Calculated properties

beta-silicon nitride, Cr on the Si site (Cr_Si), charge -1, spin 3/2, about Cs symmetry, nucleus: Si with 4 N at 1.68 to 1.74 Å, 3.1 Å from the atom with the most spin | DD-PBE0 on HSE06 geometries (remark: the isotropic part lacks core polarization) | Fermi-contact hyperfine coupling a for silicon-29 -4.69 MHz | anisotropic ²⁹Si hyperfine constant b (A∥ = a + 2b) -0.60 MHz
Si (silicon), substitutional Cr (Cr_Si), charge -1, spin 3/2, about C3v symmetry, nucleus: Si with 4 Si at 2.33 to 2.36 Å, 4.01 Å from the atom with the most spin, mean of 3 alike | HSE06 (remark: the isotropic part lacks core polarization) | Fermi-contact hyperfine coupling a for silicon-29 -12.3 MHz | anisotropic ²⁹Si hyperfine constant b (A∥ = a + 2b) -0.99 MHz